r2SCAN+rVV10 shifted to the HSE06 gap gives Sn2NpLiCl8 [P-1, no. 2] a photon energy hν at the 1 per micron onset of direct absorption of 3.88 eV, a calculated onset–gap separation (E_onset − E_gap) of 0.60 eV, a photon energy hν at the 10 per micron onset of direct absorption of 5.37 eV, a coefficient of direct absorption for 589 nm light of 0.00 per μm and an ideal solar conversion efficiency of a 0.5 micron thick PV cell without phonon-assisted absorption of 0.6 %.

r2SCAN+rVV10 shifted to the HSE06 gap gives CH7ClCuN2O6 [Pnma] a photon energy hν at the 1 per micron onset of direct absorption of 4.24 eV, a calculated onset–gap separation (E_onset − E_gap) of 0.11 eV, a photon energy hν at the 10 per micron onset of direct absorption of 4.25 eV, a coefficient of direct absorption for 589 nm light of 0.00 per μm and an ideal solar conversion efficiency of a 0.5 micron thick PV cell without phonon-assisted absorption of 0.0 %.

r2SCAN+rVV10 shifted to the HSE06 gap predicts that Sc3TeCl7 [P3m1] has a photon energy hν at the 1 per micron onset of direct absorption of 3.22 eV, a calculated onset–gap separation (E_onset − E_gap) of 0.02 eV, a photon energy hν at the 10 per micron onset of direct absorption of 3.29 eV, a coefficient of direct absorption for 589 nm light of 0.00 per μm and an ideal solar conversion efficiency of a 0.5 micron thick PV cell without phonon-assisted absorption of 2.7 %.

r2SCAN+rVV10 shifted to the HSE06 gap gives AlInP2S8 [P222, no. 16] a photon energy hν at the 1 per micron onset of direct absorption of 3.67 eV, a calculated onset–gap separation (E_onset − E_gap) of 0.06 eV, a photon energy hν at the 10 per micron onset of direct absorption of 4.32 eV, a coefficient of direct absorption for 589 nm light of 0.00 per μm and an ideal solar conversion efficiency of a 0.5 micron thick PV cell without phonon-assisted absorption of 0.6 %.

r2SCAN+rVV10 shifted to the HSE06 gap predicts that C13H16F3NO [P-1, no. 2] has a photon energy hν at the 1 per micron onset of direct absorption of 4.96 eV, a calculated onset–gap separation (E_onset − E_gap) of 0.01 eV, a photon energy hν at the 10 per micron onset of direct absorption of 5.00 eV, a coefficient of direct absorption for 589 nm light of 0.00 per μm and an ideal solar conversion efficiency of a 0.5 micron thick PV cell without phonon-assisted absorption of 0.0 %.

r2SCAN+rVV10 shifted to the HSE06 gap gives C6H6AsBrO3 [P21/c, no. 14] a photon energy hν at the 1 per micron onset of direct absorption of 5.02 eV, a calculated onset–gap separation (E_onset − E_gap) of 0.03 eV, a photon energy hν at the 10 per micron onset of direct absorption of 5.12 eV, a coefficient of direct absorption for 589 nm light of 0.00 per μm and an ideal solar conversion efficiency of a 0.5 micron thick PV cell without phonon-assisted absorption of 0.0 %.

r2SCAN+rVV10 shifted to the HSE06 gap gives Er(NO3)3 [P21/c] (remark: 4f levels left out) a photon energy hν at the 1 per micron onset of direct absorption of 5.52 eV, a calculated onset–gap separation (E_onset − E_gap) of 0.17 eV, a photon energy hν at the 10 per micron onset of direct absorption of 6.15 eV, a coefficient of direct absorption for 589 nm light of 0.00 per μm and an ideal solar conversion efficiency of a 0.5 micron thick PV cell without phonon-assisted absorption of 0.0 %.

r2SCAN shifted to the HSE06 gap gives Zn2NaRb3H8 [P-3m1, no. 164] a photon energy hν at the 1 per micron onset of direct absorption of 5.36 eV, a calculated onset–gap separation (E_onset − E_gap) of 0.40 eV, a photon energy hν at the 10 per micron onset of direct absorption of 5.62 eV, a coefficient of direct absorption for 589 nm light of 0.00 per μm and an ideal solar conversion efficiency of a 0.5 micron thick PV cell without phonon-assisted absorption of 0.0 %.

r2SCAN shifted to the HSE06 gap predicts that KYSe2O8 [C2/m, no. 12] has a photon energy hν at the 1 per micron onset of direct absorption of 6.68 eV, a calculated onset–gap separation (E_onset − E_gap) of 0.59 eV, a photon energy hν at the 10 per micron onset of direct absorption of 7.20 eV, a coefficient of direct absorption for 589 nm light of 0.00 per μm and an ideal solar conversion efficiency of a 0.5 micron thick PV cell without phonon-assisted absorption of 0.0 %.

r2SCAN+rVV10 shifted to the HSE06 gap predicts that Sn3Ca5S11 [P-1, no. 2] has a photon energy hν at the 1 per micron onset of direct absorption of 3.14 eV, a calculated onset–gap separation (E_onset − E_gap) of 0.09 eV, a photon energy hν at the 10 per micron onset of direct absorption of 3.49 eV, a coefficient of direct absorption for 589 nm light of 0.00 per μm and an ideal solar conversion efficiency of a 0.5 micron thick PV cell without phonon-assisted absorption of 3.3 %.

r2SCAN shifted to the HSE06 gap gives AgSi2BO6 [C2/c, no. 15] a photon energy hν at the 1 per micron onset of direct absorption of 5.46 eV, a calculated onset–gap separation (E_onset − E_gap) of 0.90 eV, a photon energy hν at the 10 per micron onset of direct absorption of 7.74 eV, a coefficient of direct absorption for 589 nm light of 0.00 per μm and an ideal solar conversion efficiency of a 0.5 micron thick PV cell without phonon-assisted absorption of 0.0 %.

r2SCAN shifted to the HSE06 gap gives Li6KSbO6 [R-3m, no. 166] a photon energy hν at the 1 per micron onset of direct absorption of 5.73 eV, a calculated onset–gap separation (E_onset − E_gap) of 0.53 eV, a photon energy hν at the 10 per micron onset of direct absorption of 6.26 eV, a coefficient of direct absorption for 589 nm light of 0.00 per μm and an ideal solar conversion efficiency of a 0.5 micron thick PV cell without phonon-assisted absorption of 0.0 %.

r2SCAN+U shifted to the HSE06 gap predicts that BiMn3(BO3)4 [C2] has a photon energy hν at the 1 per micron onset of direct absorption of 3.12 eV, a calculated onset–gap separation (E_onset − E_gap) of 0.27 eV, a photon energy hν at the 10 per micron onset of direct absorption of 3.98 eV, a coefficient of direct absorption for 589 nm light of 0.00 per μm and an ideal solar conversion efficiency of a 0.5 micron thick PV cell without phonon-assisted absorption of 3.5 %.

r2SCAN+U shifted to the HSE06 gap gives CuFe2(P2O7)2 [P21/c] a photon energy hν at the 1 per micron onset of direct absorption of 4.04 eV, a calculated onset–gap separation (E_onset − E_gap) of 0.18 eV, a photon energy hν at the 10 per micron onset of direct absorption of 4.19 eV, a coefficient of direct absorption for 589 nm light of 0.00 per μm and an ideal solar conversion efficiency of a 0.5 micron thick PV cell without phonon-assisted absorption of 0.0 %.

r2SCAN+U shifted to the HSE06 gap predicts that CrFeF6 [R-3, no. 148] has a photon energy hν at the 1 per micron onset of direct absorption of 3.95 eV, a calculated onset–gap separation (E_onset − E_gap) of 0.07 eV, a photon energy hν at the 10 per micron onset of direct absorption of 4.05 eV, a coefficient of direct absorption for 589 nm light of 0.00 per μm and an ideal solar conversion efficiency of a 0.5 micron thick PV cell without phonon-assisted absorption of 0.1 %.

r2SCAN shifted to the HSE06 gap predicts that SnPbTeO6 [P-31c, no. 163] has a photon energy hν at the 1 per micron onset of direct absorption of 3.67 eV, a calculated onset–gap separation (E_onset − E_gap) of 0.43 eV, a photon energy hν at the 10 per micron onset of direct absorption of 4.40 eV, a coefficient of direct absorption for 589 nm light of 0.00 per μm and an ideal solar conversion efficiency of a 0.5 micron thick PV cell without phonon-assisted absorption of 0.5 %.